First-principles data

Within r²SCAN, NH4Y(SO4)2·H2O (space group P21/c) is found to have an average net Bader charge per N atom of -1.15 e, an average net Bader charge per H atom of 0.55 e, an average net Bader charge per Y atom of 2.39 e, an average net Bader charge per S atom of 4.10 e and an average net Bader charge per O atom of -1.41 e.

Tl2Pb(SeO4)2 (space group R-3m) was studied in r²SCAN+rVV10, where its average net Bader charge per Tl atom equals 0.85 e, its average net Bader charge per Pb atom equals 1.54 e, its average net Bader charge per Se atom equals 2.93 e and its average net Bader charge per O atom equals -1.14 e.

Within r²SCAN+rVV10, C14H13PS (space group P2_1) is found to have an average net Bader charge per C atom of -0.17 e, an average net Bader charge per H atom of 0.06 e, an average net Bader charge per P atom of 2.61 e and an average net Bader charge per S atom of -1.05 e.

Na2Cd3Si3O10 (space group C2/c) was studied in r²SCAN, where its average net Bader charge per Na atom equals 0.88 e, its average net Bader charge per Cd atom equals 1.37 e, its average net Bader charge per Si atom equals 3.30 e and its average net Bader charge per O atom equals -1.58 e.

Sc2C (space group P-3m1) was studied in r²SCAN, where its average net Bader charge per Sc atom equals 1.17 e and its average net Bader charge per C atom equals -2.35 e.

Ca2CrO4 (space group Pna2_1) was studied in r²SCAN+U, where its average net Bader charge per Ca atom equals 1.60 e, its average net Bader charge per Cr atom equals 1.94 e and its average net Bader charge per O atom equals -1.28 e.

C9H15N3O (space group P-1) was studied in r²SCAN+rVV10, where its average net Bader charge per C atom equals 0.47 e, its average net Bader charge per H atom equals 0.07 e, its average net Bader charge per O atom equals -1.26 e and its average net Bader charge per N atom equals -1.33 e.

Within r²SCAN+rVV10, K2ThSe3 (space group C2/m) is found to have an average net Bader charge per K atom of 0.80 e, an average net Bader charge per Th atom of 2.26 e and an average net Bader charge per Se atom of -1.29 e.

Gd2PdSi3 (space group P6/mmm) was studied in r²SCAN, where its average net Bader charge per Gd atom equals 1.59 e, its average net Bader charge per Pd atom equals -1.33 e and its average net Bader charge per Si atom equals -0.61 e.

Within r²SCAN, CuMg5O6 (space group C2/m) is found to have an average net Bader charge per Cu atom of 1.13 e, an average net Bader charge per Mg atom of 1.75 e and an average net Bader charge per O atom of -1.64 e.

Within r²SCAN+rVV10, RbHg2F8 (space group C2/m) is found to have an average net Bader charge per Rb atom of 0.94 e, an average net Bader charge per Hg atom of 1.75 e and an average net Bader charge per F atom of -0.55 e.

Rh4Ge3P (space group Pm) was studied in r²SCAN, where its average net Bader charge per Rh atom equals -0.31 e, its average net Bader charge per Ge atom equals 0.43 e and its average net Bader charge per P atom equals -0.04 e.